[LAK on r2SCAN geometries] a-InGaZnO4 at a low density of 5.53 g/cm³, O atom (bonded to 1 In and 2 Ga; 2.83 Å from the defect) at an O vacancy holding one H (charge +1; as H on metal; the missing O was bonded to 1 Ga and 2 Zn; nearest metals Ga at 1.7 Å, Zn at 2.0 Å, Ga at 3.0 Å, Zn at 3.1 Å and Ga at 3.7 Å) (remark: such values missed their lab check; a learned potential made the glass): ¹⁷O QCC (C_Q) = 5.63 MHz